First-principles data

Na4Ag2Br3Cl3 (Amm2) | HSE06 (remark: doubtful: it includes the strain energy of another functional's geometry) | formation energy referenced to the I4/mmm phases of Na2AgCl3 and Na2AgBr3: 7.067 meV/atom